Simulation summary

| Crystal | System | Method | Remark | Core-level W 4f7/2 binding energy (from the Fermi level, calibrated to one measured line) [eV] | Core-level W 4f7/2 binding-energy shift (relative to the substrate's own line) [eV] | Initial-state part of the W 4f7/2 shift (relative to the substrate's own line) [eV] | Final-state (screening) part of the W 4f7/2 shift (relative to the substrate's own line) [eV] |
|---|---|---|---|---|---|---|---|
| bare W(110) | surface W atom (bonded to 10 W, and to O of the adsorbate; 0.1 Å above the adsorbate-free surface's top heavy atom) beside intact adsorbed MeOH, coverage 0.88 per nm² | r²SCAN ΔSCF on r²SCAN+rVV10 geometries | its lab check passed, but had no case like this | 31.41 | 0.02 | 0.19 | -0.17 |